Simulation summary

| Formula | Case | Functional | Remark | Polarisation perpendicular to the film for its central atomic structure at E = 0, relative to the h-BN-like layered phase [μC cm⁻²] | Electric displacement at the centre of the film [μC cm⁻²] | Relative change in out-of-plane lattice spacing from bulk to film center at the same in-plane lattice [%] | Average out-of-plane polar cation–anion displacement in the bulk [Å] |
|---|---|---|---|---|---|---|---|
| a shorted capacitor of wurtzite Al0.67Sc0.33N (0001) between Ni(111) electrodes | 8 cation planes thick, ordered alloy with zigzag chains of the rarer cation, fcc Ni strained to fit the film, abrupt single-domain model | r²SCAN+rVV10 | not checked against measurements | 106.9 | 107.1 | 0.2 | 0.50 |